Computed values

LiCaGdS3 (lithium calcium gadolinium sulfide) (space group C2/m, #12), Mössbauer signal from 155Gd nuclei
functional: r2SCAN
Gd IS (vs. SmPd3 source): 0.48 mm/s
nuclear quadrupole coupling constant of gadolinium: 0.30 mm/s
zz component of the Gd electric-field-gradient tensor in its principal axis system: 0.69 ×10²¹ V/m²
asymmetry parameter of the electric field gradient at Gd: 0.38

YRh2Zn (space group Fm-3m)
functional: r2SCAN
imaginary part of the interband dielectric function at 0.5 eV: 11
imaginary part of the interband dielectric function at 0.75 eV: 44
imaginary part of the interband dielectric function at 1 eV: 32
imaginary part of the interband dielectric function at 1.25 eV: 31
imaginary part of the interband dielectric function at 1.5 eV: 29
imaginary part of the interband dielectric function at 2 eV: 14

Hf2Pd3Cu2 (space group C2/m)
functional: r2SCAN
DOS at the Fermi level (SOC included): 0.36 per eV per atom

CdMn2I6 (cadmium manganese iodide) (space group C2/m, #12)
functional: r2SCAN+U+rVV10
electron effective mass m*: 1.80 m0

AcI2F (space group R3m, #160)
functional: r2SCAN+rVV10 shifted to the HSE06 gap
photon energy at which the direct absorption coefficient reaches 1 μm⁻¹: 4.36 eV
calculated absorption onset energy minus bandgap: 0.08 eV
photon energy at which the direct absorption coefficient reaches 10 μm⁻¹: 5.30 eV
direct contribution to the absorption coefficient at 589 nm: 0.00 per μm
photovoltaic efficiency limit of a 0.5 μm film from direct optical transitions: 0.0 %

BaAg7F12 (barium silver fluoride) (space group Im-3, #204)
functional: r2SCAN
ħω_p: 1.40 eV
Fermi velocity v_F (rms): 1.55 ×10⁵ m/s
product of electrical resistivity ρ and carrier mean free path λ: 42.4 ×10⁻¹⁶ Ω m²
current spin polarization: -100 %

V5Mo4Au intermetallic (space group P4/mmm, #123)
functional: r2SCAN
magnetic moment per atom: 0.20 Bohr magnetons per atom

Lu2MoO6 (lutetium molybdenum oxide) (space group I4_1/acd, #142)
functional: r2SCAN
E_above_hull: 23 meV/atom
E_coh per atom: 6.62 eV per atom
D_calc: 8.16 g cm⁻³

AgMnSe2 (silver manganese selenide) (space group P-3m1, #164)
functional: r2SCAN
calculated band gap of the insulating spin channel: 1.28 eV

NiRh2Ir (space group C2/m)
functional: r2SCAN
enthalpy of formation: 0.01 eV per atom

CaLuF5 (calcium lutetium fluoride) (space group C2/c, #15)
functional: HSE06
calculated energy band gap: 9.39 eV

ordered W0.25Mo0.75Se0.5S1.5 (space group P-6m2, #187)
functional: r2SCAN+rVV10
Pugh ratio (K/G): 1.44
longitudinal sound velocity: 4.23 km/s
transverse sound velocity: 2.54 km/s
Debye sound velocity v_D: 2.81 km/s
characteristic Debye temperature Θ: 315 K
theoretical minimum κ_L: 0.74 W/(m K)

PrCo9Si4 (praseodymium cobalt silicide) (space group I4/mcm, #140)
functional: r2SCAN
⟨V_Bader⟩(Pr): 17.9 Å^3
⟨V_Bader⟩(Co): 11.6 Å^3
⟨V_Bader⟩(Si): 12.4 Å^3

NaNiMnTe3 (sodium nickel manganese telluride) (space group P2_1/m, #11)
functional: r2SCAN
tellurium 5p occupation number per atom: 4.7
DOS-weighted average of E − E_F over occupied Te 5p states: -2.83 eV

C20H24N2O6S2 (space group P-1, #2)
functional: r2SCAN+rVV10
calculated energy band gap: 4.05 eV

YIrIn4Ga (space group P4/mmm)
functional: r2SCAN
indium 5p occupation number per atom: 1.9
DOS-weighted average of E − E_F over occupied In 5p states: -3.69 eV
gallium 4s occupation number per atom: 1.2
DOS-weighted average of E − E_F over occupied Ga 4s states: -6.17 eV
gallium 4p occupation number per atom: 2.1
DOS-weighted average of E − E_F over occupied Ga 4p states: -3.03 eV